## BiSb₃SeTe₅, 2D sheet
DFT-PBEsol results
a-axis length: 4.229 Å
lattice parameter b: 7.322 Å
distance between the outermost atomic planes: 7.443 Å

## CoCu [R3̄m], gold at the copper position (next to 3 Co and 9 Cu), with 6.25% gold
DFT (r2SCAN) results
a-axis length: 2.512 Å
cell parameter along the c axis: 49.72 Å
average bond length at the dopant site (12 nearest neighbors): 2.573 Å
atomic volume change ΔΩ/Ω_0: 1.885 %